[DFT-r2SCAN] trigonal Co-Au-Cu-Sn compound CoAu₂Cu₃Sn₆ (No. 156), neutral vacant Sn site (site 3 of 6), 36-atom cell: density of states N(E) averaged over approximately EF ± 0.4 eV = 0.431 states/eV per atom
[DFT-r2SCAN] monoclinic Ca-Pt-In-Ga compound Ca₂Pt₂In₃Ga (No. 8), Y incorporated on the Ca sublattice (next to 3 Ga, 7 In and 3 Pt), 1 in 8: substitutional energy = -0.3 eV
[DFT-r2SCAN] rhombohedral Co-Zn-Ga compound Co₄ZnGa₃ (No. 166): bulk modulus K = 199 GPa
[DFT-PBEsol] tetragonal Pd-Cu compound Pd₅Cu₄ (110) surface (No. 139), 22.7 Å film: vacuum work function = 5.1 eV
[DFT-HSE06] fluorite-type NiSi₂, Ru incorporated on the Si sublattice, 1 in 16 (remark: doubtful: it includes the strain energy of another functional's geometry): substitutional energy = 0.5 eV
[DFT-r2SCAN] monoclinic Cd₂HgZn₃S₆ (cadmium mercury zinc sulfide) (No. 6), neutral Hg self-interstitial, 24-atom cell, from the pure elements: ΔEf = 2.9 eV
[SevenNet-l3i5 (machine-learned potential)] rhombohedral ordered In₀.₅Ga₀.₅As (No. 146), neutral vacant In site (site 2 of 2), 32-atom cell, from the pure elements: ΔEf = 1.6 eV
[DFT-r2SCAN] V2Mo5 (C2/m), (100) surface, 9.6 Å film: density of states N(E) averaged over approximately EF ± 0.2 eV = 0.850 states/eV per atom
[DFT-r2SCAN] hexagonal Zr₂Ru₁₂Si₇ (zirconium ruthenium silicide) (No. 174), neutral vacant Ru site (5-fold site), 42-atom cell: mean outward NN displacement Δr around the defect = -0.019 angstrom, largest atomic shift in the host crystal = 0.188 angstrom
[DFT-PBEsol] monoclinic Ag₂B₂SSe₃ (100) surface (No. 5), 13.5 Å film: electron affinity χ = 4.1 eV
[DFT-PBEsol] tetragonal Ti-Mo-Al compound TiMo₂Al₂ (No. 127), neutral vacant Ti site, 30-atom cell: density of states N(E) averaged over approximately EF ± 0.4 eV = 0.495 states/eV per atom
[DFT-PBEsol] rhombohedral Sn₃Ge₃Si₈ (No. 160): density of states N(E) averaged over approximately EF ± 0.4 eV = 0.076 states/eV per atom